[PBEsol] Ba2CuO2F2 (space group I4/mmm, #139), at 2 GPa: average DOS within approximately ±0.2 eV of the Fermi level = 0.104 states/eV per atom
[rSCAN] SrMg6As2 (space group P4/mmm, #123), at 3 GPa (remark: doubtful): average DOS within approximately ±0.2 eV of the Fermi level = 0.373 states/eV per atom